Simulation summary

We ran vdW-DF2 on adsorbed O$_{3}$ on bare Pt(111) (coverage 0.94 per nm², intact) (remark: at best metastable, as a reacted form is lower in r2SCAN+rVV10) and found that its shortest bond from adsorbate O to surface Pt is 2.06 Å.